AtTl (#225), neutral astatine-site vacancy (VAt), 32-atom supercell, Tl-rich conditions | PBEsol (remark: doubtful) | ΔEf 1.10 eV
Al (I4/mmm), V substituting for Al, 1 in 36 | HSE06 | electronic DOS in a window of about ±0.4 eV centered on the Fermi energy 0.362 states/eV per atom
AgGaS2 (I4/mcm) | r2SCAN | lattice parameter along the a axis 7.258 Å | unit cell dimension c 6.110 Å | mass density 4.989 g cm⁻³ | average nearest-neighbor distance ⟨dNN⟩ 2.398 Å | average distance from Ag to its 6 nearest neighbors 2.821 Å; vs measured: AgGaS2 (I-42d): density 4.58 g/cm³
As3BrCa2O12Pb3 (#176) | HISS | calculated electronic band gap 5.05 eV
Ba2HfOS3 (Immm), P substituting for S (next to 1 Hf), 1 in 15 | PBEsol | net spin magnetisation per cell 1 μB | maximum site-projected spin moment 0.499 μB
In3Al2As2Sb3 (R3m), Sn substituting for Sb (site 1 of 3), 11.1% Sn | PBEsol (remark: doubtful) | net spin magnetisation per cell 0.278 μB | maximum site-projected spin moment 0.032 μB
Pd2SbSn4 (#166), silver-on-palladium substitution (AgPd), 1-in-8 replacement | HSE06 | electronic DOS in a window of about ±0.4 eV centered on the Fermi energy 0.380 states/eV per atom
Ag2Al4CuIr (#156), (11-20) facet, 8.4-Å-thick slab | PBEsol (remark: doubtful: the cells may differ in a second way, such as a distortion that only some of them made, so their differences needn't come from the stated change) | electronic DOS in a window of about ±0.2 eV centered on the Fermi energy 0.337 states/eV per atom
Ba3NbO9Sn2 (#164) | SevenNet-0 (machine-learned potential) | ΔEf -2.43 eV atom⁻¹
CdCl6Rb2Sn (#148), (10-10) facet, 6.6-Å-thick slab | HSE06 | surface energy γ 0.12 J/m²
AuCu2Pd5 (#139) | HSE06 | electronic DOS in a window of about ±0.4 eV centered on the Fermi energy 0.563 states/eV per atom
Mg2N4SiSn (#121) | PBEsol | Voigt–Reuss–Hill shear modulus 78.50 GPa | Hill Young's modulus EH 201.9 GPa | elastic stiffness constant C11 212.4 GPa | elastic stiffness constant C12 148.8 GPa
Mo3MnGa2C2 (P3m1), (11-20) surface, 4.5 Å film | PBEsol | calculated electronic band gap 0.00 eV
La3NTe3 (#12) | SevenNet-l3i5+D3(BJ) (machine-learned potential) (remark: doubtful: the cell is unstable against strain in DFT) | Voigt–Reuss–Hill shear modulus 14.86 GPa | Hill Young's modulus EH 40.65 GPa | Hill-averaged Poisson ratio 0.368
AlF6LiRb2 (#164), indium-on-aluminum substitution (InAl), 1-in-6 replacement | PBEsol | substitution energy 4.90 eV
Br2In (#52), (001) facet, 5.2-Å-thick slab | HSE06 | valence band maximum below the vacuum level 7.13 eV
In2Ga3P2Sb3 (Cm), Cd substituting for In (next to 2 P and 2 Sb), 1 in 6 | r2SCAN | calculated largest spacing between adjacent energy levels near the Fermi level 0.266 eV | calculated HOMO-LUMO energy gap ΔEHL 0.000 eV
InY2Zn (#225), (110) facet, 10.3-Å-thick slab | r2SCAN | E_vac − EF 3.71 eV
Ta5Ti2 (#139), (100) facet, 6.5-Å-thick slab | PBEsol (remark: doubtful: the cells may differ in a second way, such as a distortion that only some of them made, so their differences needn't come from the stated change) | surface energy γ 2.57 J/m²
HfP3Y2 (#139), (110) facet, 13.6-Å-thick slab | HSE03 (remark: doubtful: it includes the strain energy of another functional's geometry) | surface energy γ 0.71 J/m²
Al2C2Hf3V (#156) | HSE06 | calculated electronic band gap 0.00 eV
InSe3 (#1) | HSE06+D3 | volume 29.7 Å3/atom
Nb2PdSi2 (#127), (100) facet, 9.6-Å-thick slab | vdW-DF2 | electronic DOS in a window of about ±0.2 eV centered on the Fermi energy 0.853 states/eV per atom
AsNb3P3Ta (#5) | PET-OMat-S (machine-learned potential) | B0 183 GPa